First-principles data

Q: What does DFT (PBE) give for a (110)-oriented rutile titania surface (16.2 Å film)?
A: The electron affinity (EA) is 5.56 eV.
Measurements on TiO2 (rutile, P42/mnm) find an electron affinity of 4 eV.